r2SCAN predicts that one extra Ag atom in RhSi [No. 62] (having taken the site of one Rh, which it pushed off) has a q_Bader(Ag) of -0.05 e, an Ag magnetic moment of 0 μB, a relaxation volume ΔV_rel of 24.2 Å3, a minimum Ag-Si distance of 2.48 Å and a minimum Ag-Rh distance of 2.72 Å.
RPBE//rev-vdW-DF2 predicts that RuCp2 adsorbed on Ru(10-15) precovered with 11.8 H per nm² (1.69 nm² cell) (remark: the same calculation in rev-vdW-DF2 missed its lab check on clean surfaces; an adsorbate's ring lies on the surface, and has nearly left its metal; an adsorbed state may be short-lived; it binds differently on the clean surface) has a weakening of adsorption relative to the clean surface (positive if weaker) of 1.23 eV.
optB86b-vdW on r2SCAN geometries predicts that a substitutional silver impurity at the tantalum site in TaN [No. 189] (the lowest of the inequivalent sites) (remark: not checked against measurements; may not be converged with the cell's size) has a solution energy of Ag relative to bulk Ag and bulk Ta of 4.45 eV.
r2SCAN predicts that an O atom (bonded to 4 In at 2.05 to 2.53 Å) in In-Ga-Zn oxide (amorphous, 4:1:1 metal atomic ratio) (defect-free, quenched sample 7) (remark: such values missed their lab check; a learned potential made the glass) has a C_Q(¹⁷O) of -3.13 MHz and a quadrupolar asymmetry parameter η_Q of 0.46.
rev-vdW-DF2//r2SCAN+rVV10 gives SiH3(NiPr2) adsorbed on bare β-Si3N4(0001) (coverage 0.67 per nm², intact) (remark: not checked against measurements; the surface is metastable, as it has a lower form; at best metastable, as a reacted form is lower in r2SCAN+rVV10) an E_slab+ads − E_slab − E_ads,free of -1.52 eV.
r2SCAN with half a core hole predicts that an O atom (of a hydroxyl; neighbours Ga at 1.86 Å (which has 4 O), Zn at 1.92 Å (4 O); H at 0.982 Å; 0.98 Å from the defect) at interstitial H (charge +1; as a hydroxyl; nearest metals Ga at 2.4 Å, Zn at 2.4 Å, In at 3.1 Å, Ga at 3.3 Å and Ga at 3.3 Å) in amorphous InGaZnO4 of low density (5.24 g/cm³) (1 eV broadening, energy scale calibrated to ZnO's measured peak) (remark: not checked against measurements; a learned potential made the glass) has a peak absorption cross section at the oxygen K edge (1st peak out of 2) of 1.66 Mb and an O K-edge XAS peak cross-section (peak 2 of 2) of 0.45 Mb.
r2SCAN+rVV10//rev-vdW-DF2 gives the elementary step RhH(CO)4* + * → Rh(CO)4* + H* on Rh(111) (remark: the same calculation in rev-vdW-DF2 missed its lab check; a bond is so stretched that an adsorbate may be little more than its pieces; it probably has a faster way to split; the slab's lower magnetic state isn't used) a forward activation barrier from the adsorbed reactant of 0.05 eV.
r2SCAN on HSE06 geometries predicts that Pd on Ga's site in beta-Ga2O3 [C2/m] (charge 0, spin 1/2, on the Ga site with 6 O at a mean 2.00 Å, about C1 symmetry, nucleus: O with 2 Ga at 1.84 to 1.95 Å and 1 Pd at 2.02 Å, 2.02 Å from the atom with the most spin) has a nuclear quadrupole coupling constant of ¹⁷O of 6.60 MHz and a net spin within the atom's Voronoi cell of 0.026 electrons.
PW6B95-D3(BJ)//ωB97X-D3(BJ) predicts that the gas-phase silylation RuF5 + Si2Cl6 → Ru(SiCl3)F4 + SiCl3F (remark: not checked against measurements; a species has a lower, rearranged form) has an enthalpy change of the reaction at 298 K of -292.7 kJ mol⁻¹.
HISS predicts that a defect pair of a substitutional niobium impurity at the hafnium site and a substitutional indium impurity at the hafnium site in monoclinic HfO2 [No. 14] (net spin 0 μB at charge 0 and 1 μB at charge -1) (remark: such barriers missed their lab check, and real ones can be far lower) has an E_b,n (classical, CC diagram, q = 0 before capture) of 0.34 eV and a Marcus-theory energy barrier to electron capture, initial charge 0 of 0.34 eV.
RPBE on rescaled r2SCAN geometries predicts that a free-standing (110) nanofilm (thickness 1.46 nm) of OsSi [No. 221] (7 atomic layers, 300 K, current along [1-10]) (remark: not checked against measurements) has a ballistic conductance per unit width G/W of 8.09 G₀/nm, a ballistic conductance per unit cross-sectional area of 0.426 ×10¹⁵ S/m², a (G_bal/A)/(G_bal/A)_bulk of 0.887 and a conductivity normalised by its bulk value at the same constant τ of 0.460.
RPBE predicts that a regular Al-O bond near the interface of amorphous Al2O3 on amorphous SiO2 (0.1 Å into the amorphous Al2O3 from interface 2, total charge 0, reaction: Al-O + H2 → Al-H + H-O) (remark: one path at one site in one model; the bonds that change differ from those named; not checked against measurements) has a formation energy of the initial state from the neutral site and gas-phase H2 of 0.87 eV and an energy of the final state with respect to the neutral site plus free H2 of 1.47 eV.
rev-vdW-DF2 predicts that the reaction HI* → H* + I* on Mo(110) precovered with 4.5 N(CH3)2 per nm² (1.12 nm² cell) (remark: not checked against measurements; the layer rearranges into a higher form than its reference, and a lower one may exist) has a reaction energy at infinite separation of the adsorbed species of -2.38 eV.
r2SCAN ΔSCF on r2SCAN+rVV10 geometries predicts that an F atom (bonded to Xe) of intact adsorbed XeF2 on OH-terminated m-ZrO2(-111) (4.5 bridging OH nm⁻²) (coverage 0.75 per nm²) (remark: not checked against measurements; at best metastable, as a reacted form is lower; less sure, as electrons probably drifted into a level that the hole pulls down) has a ΔBE(F 1s) vs. F bonded to Xe in XeF2(g) of -1.46 eV and a core-hole screening part of the F 1s CLS relative to F bonded to Xe in an isolated XeF2 molecule of -1.99 eV.
r2SCAN+rVV10 predicts that the bilayer of MoSSe (S-Mo-Se from the bottom) over MoSSe (Se-Mo-S from the bottom) along the sliding path from AbA BcB to AbA CaC (at -2% biaxial strain, sites lettered from the bottom, anions in capitals) (remark: this method missed its lab check) has a Frenkel–Kontorova width of a shear-type domain wall of 4.27 nm.
HSE06 on r2SCAN geometries gives a Zn atom (bonded to 4 O at 1.98 to 2.06 Å) in In-Ga-Zn oxide (amorphous, 2:1:3 metal atomic ratio) (defect-free, quenched sample 3) (remark: such values missed their lab check; a learned potential made the glass) a C_Q(⁶⁷Zn) of -19.9 MHz.
ωB97M-V/C-PCM//B3LYP-D4 gives the oxidative attack of H2O2 on the Si–Ge bond of the Si(OH)3–Ge(GeH3)3 cluster model of SiGe in water (3 further explicit waters, etchant at 1 mol/L, multistep oxidation) (remark: this method missed its lab check; ωB97M-V's barriers for Ge and SiGe are far above those from measured etch rates) a Gibbs energy of activation at 25 °C taken as the largest increase from the reactants or any preceding minimum of 85.1 kJ mol⁻¹ and a log10(k_Eyring/s⁻¹) per bond at 25 °C with 1 mol/L etchant of -2.1.
DD-PBE0 on HSE06 geometries gives a defect pair of a substitutional silicon impurity at the lanthanum site and a substitutional germanium impurity at the lanthanum site in A-La2O3 (charge -1, spin 1/2, about C1 symmetry, nucleus: La with 7 O at 2.36 to 2.80 Å, 3.41 Å from the atom with the most spin) (remark: this charge is never the stable one; the isotropic part lacks core polarization) an isotropic HFCC for lanthanum-139 of -9.44 MHz and an anisotropic ¹³⁹La hyperfine coupling constant b (A∥ = a + 2b) of 3.04 MHz.
PBEsol on HSE06 geometries predicts that interstitial Ir in wurtzite GaN [P63mc] (charge +2, spin 1/2, about Cs symmetry, nucleus: Ga with 4 N at 1.95 to 1.97 Å, 3.64 Å from the atom with the most spin) (remark: this charge is never the stable one) has a ⁶⁹Ga quadrupole coupling constant of -6.71 MHz and a net spin within the atom's Voronoi cell of 0.001 electrons.
PBE0-D3(BJ) on r2SCAN+rVV10 geometries gives one Kr atom in amorphous-phase Ta2O5 (at one cell's bottleneck, in a ring of 6 Ta and 6 O atoms, centred 1.27 Å from the nearest atom of the undisturbed glass, closest contact Kr to O 2.65 Å) (remark: not checked against measurements; a learned potential made the glass; bonds of the glass change) a permeation activation energy E_P (maximum along the most favorable pathway through the glass, measured from the free gas) of 3.87 eV and a bottleneck energy of the easiest diffusion path through the glass, relative to the most stable site of 4.22 eV.
r2SCAN gives a substitutional calcium impurity at the scandium site in cubic Sc2O3 [No. 206] (on the 8a site with 6 O neighbours at a mean 2.12 Å) a QTAIM charge of the Ca atom with the defect in the +1 charge state of 1.56 e and a QTAIM charge of the Ca atom with the defect in the -1 charge state of 1.55 e.
ωB97M-V//ωB97X-D3(BJ) predicts that the gas-phase ligand exchange TiH(CH3)Cp2 + SiH4 → TiH2Cp2 + SiH3CH3 has an Eckart κ(T) for the highest transition state at T = 100 °C of 1, an Eckart κ(T) for the highest transition state at T = 200 °C of 1, an Eckart κ(T) for the highest transition state at T = 300 °C of 1 and an Eckart κ(T) for the highest transition state at T = 400 °C of 1.
harmonic transition-state theory on optB88-vdW//rev-vdW-DF2 predicts that the surface step Rh(CH2CHCH2)(CO)2(ads) → Rh(CH2CHCH2)(CO)(ads) + CO(ads) on Al/Rh-terminated RhAl(110) with a preadsorbed Al(CH3) coverage of 4.0 nm⁻² (1.01 nm² cell) (remark: the same calculation in rev-vdW-DF2 missed its lab check on clean surfaces' barriers) has a log10 of the reverse rate constant in s⁻¹ at 300 °C, per site at unit coverages of 3.9 and a log₁₀ of the reaction probability per gas-surface collision at 300 °C, without blocking by the layer of 0.0.
RPBE ΔSCF on r2SCAN+rVV10 geometries predicts that a C atom (bonded to 3 H and C) of intact adsorbed BuSH on bare NiSi(010), in the setting Pnma, whose b is the shortest axis (coverage 0.89 per nm²) (remark: not checked against measurements; the thin slab distorts; the surface is metastable, as it has a lower form; at best metastable, as a reacted form is lower; the hole is probably overscreened in this small cell) has a core-level C 1s binding-energy shift (relative to C bonded to 3 H and C in gaseous BuSH, after adding the adsorbate-free surface's work function) of -1.27 eV.
LAK on r2SCAN geometries gives a Zn atom (bonded to 4 O; 3.65 Å from the defect) at interstitial H (charge -1; as a hydroxyl; nearest metals Ga at 2.5 Å, Ga at 2.6 Å, Zn at 2.6 Å, Zn at 2.9 Å and Zn at 3.4 Å) in amorphous gallium zinc oxide with an atomic Ga:Zn ratio of 1:1 (remark: such values missed their lab check; a learned potential made the glass; metals trap two of the electrons; includes a lasting rearrangement of the glass) a C_Q(⁶⁷Zn) of -22.9 MHz.
r2SCAN+rVV10 gives an adsorbed Ti atom on an isolated WSe2 monolayer (2H polytype) with both in-plane lattice constants expanded by 2% (remark: not checked against measurements) a neutral formation energy referenced to hcp Ti of 2.22 eV.
ωB97X-D3(BJ) predicts that the gas-phase reaction InCp + HBr = InBr + CpH has an activation entropy ΔS‡ at 298 K and 1 bar for the singlet pathway from isolated reactants of -126.3 J/(mol K) and a ZPE contribution to ΔH‡ relative to the separated reactants on the singlet surface of -3.6 kJ mol⁻¹.
HSE06 gives polar Pca2₁ ZrO2 containing Eu on 6.25% of cation sites together with compensating O-site vacancies on 1.56% of O sites (stress-free, one quasi-random Zr30Eu2O63 cell, single domain, axis 1 the long one and 3 along the polarization as counted from fluorite) (remark: not checked against measurements) an elastic tensor component C11 of 333 GPa, an elastic tensor component C22 of 390 GPa, an elastic tensor component C33 of 395 GPa, an elastic tensor component C23 of 135 GPa, an elastic tensor component C13 of 105 GPa and an elastic tensor component C12 of 134 GPa.
HSE06 gives Cd on Li's site in ferroelectric LiNbO3 [R3c] a minimum Cd–O interatomic distance in charge state +1 of 2.15 Å, a Δr(Cd) from the lattice site, q = +1 of 0.24 Å, a minimum Cd–O interatomic distance in charge state 0 of 2.15 Å and a Δr(Cd) from the lattice site, q = 0 of 0.20 Å.
r2SCAN predicts that Li migration by the vacancy mechanism in OsAl [Pm-3m] (on Al's site, paired with a vacancy of Al) (remark: this method missed its lab check; a lower, disordered structure isn't counted; a lower path may be missing) has a Q at fixed vacancy concentration of 3.11 eV.
rev-vdW-DF2//r2SCAN+rVV10 gives the removal of one surface atom as CuF2(g) on clean Cu(100) surface after uptake of 3.9 F atoms/nm² (1.01 nm² cell) (remark: not checked against measurements; an upper bound) an energy cost of removal at the easiest site found, with any ligands abstracted from the surface of 3.70 eV.
transition-state theory with Eckart tunneling on CCSD(T)//ωB97X-D3(BJ) gives SiF4 + SiH(CH3)3 → SiHF3 + SiF(CH3)3 (gas-phase ligand exchange) (remark: not checked against measurements) a log₁₀[k_∞(100 °C)/(cm³ molec⁻¹ s⁻¹)] of -36.7, a log₁₀[k_∞(200 °C)/(cm³ molec⁻¹ s⁻¹)] of -31.9, a log₁₀[k_∞(300 °C)/(cm³ molec⁻¹ s⁻¹)] of -28.7 and a log₁₀[k_∞(400 °C)/(cm³ molec⁻¹ s⁻¹)] of -26.5.